Computed values

gaseous V(SiMe3)Cl3, name: trichloro(trimethylsilyl)vanadium by ωB97X-D3(BJ) => V-Si distance 2.458 Å, shortest V-Cl distance (center to ligand) 2.134 Å, longest V-Cl distance (center to ligand) 2.154 Å, smallest Cl-V-Cl angle 113 degrees, largest Cl-V-Cl angle 123 degrees, smallest Cl-V-Si angle 91 degrees